DFT results

| compound | case | method | remark | result |
|---|---|---|---|---|
| pristine W(100) | one impact of a neutral 15 eV He atom, incident along the normal, on a line that passes 1.18 Å from W at the top and 1.37 Å from W 1.5 Å below the top, slab at 0 K | PBEsol on r2SCAN geometries | not checked against measurements; a longer run might end differently; one trajectory, not a mean; too near zero to tell its sign | lasting energy change (of the relaxed slab holding the He and whatever left it, at rest, over the untouched slab and the free projectile) 0.26 eV |
| HCl-dosed α-quartz SiO2(0001) (9.7 geminal silanols nm⁻², 2.8 HCl nm⁻²) | one impact of a neutral 25 eV Ar atom, incident along the normal, aimed at a point 0.1 Å from the highest Si atom, on a line that passes 1.83 Å from H 1.2 Å above the top and 1.46 Å from H 0.7 Å above the top, slab at 0 K | RPBE on r2SCAN geometries | not checked against measurements; a longer run might end differently; one trajectory, not a mean | lasting energy change (of the relaxed slab and whatever left it, at rest, over the untouched slab and the free projectile) 3.67 eV |